A Ta_Mo center (site 1 of 2) in CaMo2O8Sr (I-4m2, tetragonal) (1 in 8) was studied in HSE06 hybrid DFT, where its a equals 7.554 angstrom, its c equals 6.757 angstrom, its avg. dopant–NN distance (4 neighbors) equals 1.848 angstrom and its lattice volume change on a per-atom basis equals 0.682 %.
Within r2SCAN meta-GGA, the (010) surface of WSi2C3 (Imm2) (4.8 Å film) is found to have a mean density of states in a window of roughly ±0.2 eV centred on EF of 0.124 states/eV per atom.